Computed values

PbSSnTe (R3m), at 3 gigapascals by HSE06@PBE (remark: doubtful: the gap is so narrow that the bands may be crossed or inverted) → theoretical band gap 0.05 eV
ordered In0.6Ga0.4Sb (R3m) by PBE → theoretical band gap 0.00 eV